Computed values

1. Zn$_{0.125}$Mg$_{0.875}$S$_{0.5}$Se$_{0.5}$/Zn$_{0.125}$Cd$_{0.875}$S$_{0.9375}$Te$_{0.0625}$ heterojunction on InP(001): HSE06 + SOC barrier height for electrons going from Zn$_{0.125}$Mg$_{0.875}$S$_{0.5}$Se$_{0.5}$ to Zn$_{0.125}$Cd$_{0.875}$S$_{0.9375}$Te$_{0.0625}$ -1.11 eV, barrier height for holes going from Zn$_{0.125}$Mg$_{0.875}$S$_{0.5}$Se$_{0.5}$ to Zn$_{0.125}$Cd$_{0.875}$S$_{0.9375}$Te$_{0.0625}$ -0.579 eV, calculated band gap of Zn$_{0.125}$Mg$_{0.875}$S$_{0.5}$Se$_{0.5}$ 3.54 eV, calculated band gap of Zn$_{0.125}$Cd$_{0.875}$S$_{0.9375}$Te$_{0.0625}$ 1.85 eV
2. P4/nmm BaZrN2(001) on Pnnm CaCl2(010): r2SCAN+rVV10 with HSE06 band edges barrier height for holes going from BaZrN$_{2}$ to CaCl$_{2}$ 5.49 eV, barrier height for electrons going from CaCl$_{2}$ to BaZrN$_{2}$ 0.426 eV
3. BaSnO$_{3}$(100) grown on Mg$_{3}$NF$_{3}$(100): r2SCAN+rVV10 with HSE06 band edges barrier height for holes going from BaSnO$_{3}$ to Mg$_{3}$NF$_{3}$ -0.262 eV, barrier height for electrons going from Mg$_{3}$NF$_{3}$ to BaSnO$_{3}$ -3.16 eV
4. Al0.4375Ga0.5625As/GaAs on GaAs(110): HSE06 + SOC barrier height for electrons going from Al$_{0.4375}$Ga$_{0.5625}$As to GaAs -0.370 eV, barrier height for holes going from Al$_{0.4375}$Ga$_{0.5625}$As to GaAs -0.247 eV, calculated band gap of Al$_{0.4375}$Ga$_{0.5625}$As 1.92 eV, calculated band gap of GaAs 1.30 eV
5. K2PtCl6(100) [Fm-3m]/Ag2SiS3(001) [P2_1/c] junction: r2SCAN+rVV10 ideal work of separation (W$_{sep}$) 0.386 J/m², d$_{min}$ (film–substrate) 2.77 Å, interface dipole -1.65 eV
6. FeIr (Pm-3m): r2SCAN heat of formation -0.20 eV/atom
7. SnS(100) grown on BaCu$_{4}$S$_{3}$(011): r2SCAN+rVV10 with HSE06 band edges barrier height for holes going from SnS to BaCu$_{4}$S$_{3}$ 0.00199 eV, barrier height for electrons going from BaCu$_{4}$S$_{3}$ to SnS 0.364 eV
8. Au(100) on CuScO$_{2}$(11$\bar{2}$0), lattice match 2: r2SCAN+rVV10 (remark: this method failed a lab check: work of separation) ideal work of separation (W$_{sep}$) 1.13 J/m²
9. 1L MoTe$_{2}$ contacted by 1T-TaS$_{2}$: r2SCAN+rVV10 with HSE06 band edges (remark: this method failed a lab check: a barrier's change between two contacts, against spectra) Φ$_{Bn}$ 1.16 eV, Φ$_{Bp}$ 0.218 eV
10. Ti$_{3}$AlN(100) on Cu(100): r2SCAN+rVV10 ideal work of separation (W$_{sep}$) 3.33 J/m², d$_{min}$ (film–substrate) 2.40 Å, interfacial contact potential -0.282 eV
11. K$_{2}$MgH$_{4}$(001) grown on HgCdTe$_{2}$(001) [zincblende (100)]: r2SCAN+rVV10 with HSE06 band edges barrier height for holes going from K$_{2}$MgH$_{4}$ to HgCdTe$_{2}$ -0.726 eV, barrier height for electrons going from HgCdTe$_{2}$ to K$_{2}$MgH$_{4}$ 3.44 eV
12. Fm-3m DyH2(111) on P4/nmm CaHCl(001): r2SCAN+rVV10 with HSE06 band edges (remark: this method failed a lab check: a barrier's change between two metals on one substrate; 4f levels left out) Φ$_{Bn}$ 0.355 eV, Φ$_{Bp}$ 4.57 eV
13. Ti$_{5}$Te$_{4}$(100)/MgTi$_{2}$O$_{5}$(001) interface: r2SCAN+rVV10 with HSE06 band edges (remark: this method failed a lab check: a barrier's change between two metals on one substrate) Φ$_{Bn}$ 0.512 eV, Φ$_{Bp}$ 3.94 eV
14. I-42d CuGaS2(110) on F-43m ZnS(110): r2SCAN+rVV10 ideal work of separation (W$_{sep}$) 1.31 J/m², d$_{min}$ (film–substrate) 2.28 Å, interface dipole 0.164 eV
15. 1L SnS contacted by TiN(100): r2SCAN+rVV10 with HSE06 band edges (remark: this method failed a lab check: a barrier's change between two contacts, against spectra) Φ$_{Bn}$ 0.248 eV, Φ$_{Bp}$ 1.89 eV
16. GaAs0.25Sb0.75/In0.1875Al0.25Ga0.5625As0.5Sb0.5 on InP(001): HSE06 + SOC barrier height for electrons going from GaAs$_{0.25}$Sb$_{0.75}$ to In$_{0.1875}$Al$_{0.25}$Ga$_{0.5625}$As$_{0.5}$Sb$_{0.5}$ -0.00208 eV, barrier height for holes going from GaAs$_{0.25}$Sb$_{0.75}$ to In$_{0.1875}$Al$_{0.25}$Ga$_{0.5625}$As$_{0.5}$Sb$_{0.5}$ 0.289 eV, calculated band gap of GaAs$_{0.25}$Sb$_{0.75}$ 0.634 eV, calculated band gap of In$_{0.1875}$Al$_{0.25}$Ga$_{0.5625}$As$_{0.5}$Sb$_{0.5}$ 0.921 eV
17. zinc-blende BN(110) on HfS$_{2}$(0001): r2SCAN+rVV10 ideal work of separation (W$_{sep}$) 0.299 J/m², d$_{min}$ (film–substrate) 3.22 Å, interface dipole -0.0733 eV
18. Ba$_{2}$NF(10$\bar{1}$4) on BaO(100): r2SCAN+rVV10 ideal work of separation (W$_{sep}$) 0.908 J/m², d$_{min}$ (film–substrate) 2.73 Å, interface dipole 0.269 eV
19. GaNiLa$_{2}$Si$_{2}$ (Imm2), compare: mixture: RPBE against the same mixture relaxed again RPBE energy relative to the mixture of competing phases 33 meV atom⁻¹
20. β-Ga$_{1.75}$In$_{0.25}$O$_{3}$/β-Al$_{0.75}$In$_{0.5}$Ga$_{0.75}$O$_{3}$ heterojunction on β-Al$_{0.25}$In$_{0.25}$Ga$_{1.5}$O$_{3}$(010): a dielectric-dependent hybrid + SOC (remark: this method failed a lab check: barrier for holes) barrier height for holes going from β-Ga1.75In0.25O3 to β-Al0.75In0.5Ga0.75O3 -0.0530 eV
21. Cd$_{3}$Te$_{2}$S (P3m1): HSE06 N$_{v}$*K* for holes (HSE06) 1.8, hole mass m$_{h}$ along the lowest-mass direction with the HSE06 hybrid functional 0.21 m_0, largest principal hole effective mass (HSE06) 4.78 m_0, HSE06 minimum direct VB1–VB2 splitting near the VBM 0.33 eV, assured hole complexity factor calculated with the HSE06 hybrid functional 1.8, assured hole density-of-states effective mass (HSE06) 0.46 m_0
22. B$_{13}$C$_{2}$(0001) on Cu(111): r2SCAN+rVV10 ideal work of separation (W$_{sep}$) 3.15 J/m², d$_{min}$ (film–substrate) 1.97 Å, interfacial contact potential 0.163 eV
23. ScSb(100) on PtP$_{2}$(100): r2SCAN+rVV10 (remark: this method failed a lab check: work of separation) ideal work of separation (W$_{sep}$) 1.87 J/m²
24. AgTcO$_{4}$(001) grown on BaSe(100): r2SCAN+rVV10 with HSE06 band edges barrier height for holes going from AgTcO$_{4}$ to BaSe -1.90 eV, barrier height for electrons going from BaSe to AgTcO$_{4}$ -2.05 eV